BEEF-vdW run on FeRh4 (space group I4/mmm), (0 0 1) face, 9.2 Å film (remark: not the ground state) finished: density of states within about 0.2 eV of the Fermi level = 1.728 states/eV per atom, spin polarisation near the Fermi level = 4.60 %, largest spin moment on one atom = 2.770 μB
r²SCAN run on CsTl2NbTe4 (space group I-42m), (1 0 0) face, 8.2 Å film finished: ionization potential = 5.47 eV
r²SCAN run on SrCu4Sn2 (space group I4/mcm), Ca_Sr defect, 1 in 4 finished: density of states within about 0.4 eV of the Fermi level = 0.265 states/eV per atom
GGA-PBEsol run on HfZr2Co4Si4 (space group Imm2) finished: volume = 13.7 Å³/atom
r2SCAN+D3(BJ) run on rock-salt InN (space group Fm-3m), Nb_In defect, 1 in 16 (remark: doubtful) finished: calculated widest gap near the Fermi level = 0.598 eV, calculated gap between filled and empty levels = 0.000 eV [expt.: InN (phase not stated): band gap = 0.7 eV (298 K, low doping, approximate)]
r²SCAN run on Sr3MnFeO7 (space group I4mm), N_O defect (next to 1 Fe and 1 Mn), 1 in 28 finished: lattice constant a = 3.823 Å, lattice constant c = 20.00 Å, mean distance from the doped site to its 2 nearest neighbours = 1.884 Å, change in volume per atom = 0.059 %
BEEF-vdW run on FeTaTe3 (space group P2_1/m) finished: density of states within about 0.2 eV of the Fermi level = 0.540 states/eV per atom, spin polarisation near the Fermi level = 0.35 %, largest spin moment on one atom = 2.118 μB
DFT-LDA run on ZnO (space group I4cm), (110) surface, 4.5 Å film (remark: doubtful: it includes the strain energy of another functional's geometry) finished: surface energy = 1.22 J/m2